{"compound": "the reaction Ru(Me-amd)2(CO)2* → Ru(CH3NC(CH3)NCH2)(Me-amd)(CO)2* + H* on Ru(0001) precovered with 23.9 B per nm²", "system": "1.59 nm² cell, Me-amd: N,N'-dimethylacetamidinate", "method": "harmonic transition-state theory on rev-vdW-DF2", "remark": "this method missed its lab check on clean surfaces' barriers; the surface itself rearranges; the saddle has no imaginary mode on a rigid slab; the search may have missed a lower arrangement of the layer; may be too fast, as any rise to the separated fragments isn't counted", "log10 kf(200 °C) in s⁻¹": 4.2, "log10 kf(300 °C) in s⁻¹": 5.6, "log10 kf(400 °C) in s⁻¹": 6.5}
{"compound": "*Si3H8 → *SiH3SiHSiH3 + *H on the Si/Ti-terminated Ti5Si3(0001) facet", "method": "harmonic transition-state theory on rev-vdW-DF2", "remark": "this method missed its lab check on barriers; the program warned about an electronic state; it probably has a faster way to split", "log10 kf(200 °C) in s⁻¹": 10.4, "log10 kf(300 °C) in s⁻¹": 10.9, "log10 kf(400 °C) in s⁻¹": 11.2, "log10 of the backward rate constant in site⁻¹ s⁻¹ at 300 °C and unit coverages": -2.7, "log10 of the reactive sticking coefficient at 300 °C": 0.0}
{"compound": "H atom transfer from adsorbed CH3CH2CH2CH2 to the Al-terminated Ni2Al3(10-11) surface, leaving CH3CH2CH2CH*", "method": "harmonic transition-state theory on optB88-vdW//rev-vdW-DF2", "remark": "the same calculation in rev-vdW-DF2 missed its lab check on barriers", "log10 kf(200 °C) in s⁻¹": -1.1, "log10 kf(300 °C) in s⁻¹": 1.4, "log10 kf(400 °C) in s⁻¹": 3.1, "log10 of the backward rate constant in site⁻¹ s⁻¹ at 300 °C and unit coverages": 0.0}
{"compound": "the reaction Ni(CO)2* → Ni(CO)* + CO* on Si-terminated NiSi2(111) precovered with 15.6 Ni per nm²", "system": "1.15 nm² cell", "method": "harmonic transition-state theory on r²SCAN+rVV10//rev-vdW-DF2", "remark": "the same calculation in rev-vdW-DF2 missed its lab check on clean surfaces' barriers", "log10 kf(200 °C) in s⁻¹": 5.3, "log10 kf(300 °C) in s⁻¹": 6.6, "log10 kf(400 °C) in s⁻¹": 7.5, "log10 of the backward rate constant in site⁻¹ s⁻¹ at 300 °C and unit coverages": 7.6}